| Formula | Case | Method | Remark | Initial-state O 1s core-level binding energy shift relative to the O average in the defect-free film [eV] | Initial-state oxygen 1s core-electron binding energy minus that of the same atom without the defect [eV] |
|---|---|---|---|---|---|
| amorphous gallium-zinc oxide (1:2 Ga:Zn) | O atom (bonded to 1 Ga and 3 Zn; 3.22 Å from the defect) at an O vacancy holding one H (charge -1; as H on metal; the missing O was bonded to 2 Ga and 1 Zn; nearest metals Zn at 1.6 Å, Ga at 1.8 Å, Zn at 3.0 Å, Ga at 3.2 Å and Zn at 3.3 Å) | r2SCAN | not checked against measurements; a learned potential made the glass; metals trap two of the electrons, and in HSE06 such forms are almost never as stable as charge +1; without the cell's charged background, about 0.2 eV higher per unit of positive charge; with the core hole its sign may differ | 0.33 | -0.35 |
| a-InGaZnO (In:Ga:Zn = 5:1:6) | O atom (bonded to 1 In and 3 Zn; 3.99 Å from the defect) at interstitial H (charge -1; as a hydroxyl; nearest metals Zn at 2.5 Å, In at 2.6 Å, In at 2.6 Å, Ga at 2.7 Å and Zn at 2.9 Å) | r2SCAN | not checked against measurements; a learned potential made the glass; it may ionize in a larger cell; metals trap two of the electrons, and in HSE06 such forms are almost never as stable as charge +1; without the cell's charged background, about 0.2 eV higher per unit of positive charge; with the core hole its sign may differ | -0.12 | 0.11 |